Simulation summary

| Crystal | Symmetry | Case | Method | Refractive index at 589 nm with excitons |
|---|---|---|---|---|
| GaLiS$_2$ | I-42d, No. 122 | keeping the LiInS$_2$ lattice | G0W0+BSE | 2.282 |